First-principles data

Mg5Ga3 in P-31m
functional: DFT (r2SCAN)
magnetization M: 0.00 Bohr magnetons per atom

CdSnF6 in R-3
functional: DFT (r2SCAN)
electronic contribution to the dielectric constant from r2SCAN: 2.20

LiSrBi2Br in Cmcm
functional: r2SCAN+rVV10
magnetization M: 0.00 Bohr magnetons per atom

Pd6SnPo2 in I4mm
functional: DFT (r2SCAN)
hyperbolic bandwidth: 0.00 eV
CIELAB chroma: 6
CIELAB L*: 83
a* value: -1
b* value: 6
lowest of the three principal plasma energies: 1.71 eV